First-principles data

Task: estimate the r²SCAN result for BrCa2N2 (space group C2/c) (-0.5% equibiaxial strain in (010)).
Answer: lattice constant a 14.34 Å, unit cell dimension b 3.956 Å, c-axis length 6.508 Å, theoretical density 3.468 g/cc, mean nearest-neighbour (NN) spacing 2.027 Å and shortest Ca–X distance (X in the first shell) 2.235 Å

Task: estimate the r2SCAN+rVV10 result for LuCoGaO4 (space group Cm) (at 3 GPa).
Answer: net magnetization 0.00 Bohr magnetons per atom